In4ScAlAs2N4 (P3m1) by PBE+rVV10L (remark: doubtful: it includes the strain energy of another functional's geometry) -> alloy formation enthalpy from the P3m1 parent compounds In₄ScAlN₆ and In₄ScAlAs₆ 215.7 meV per atom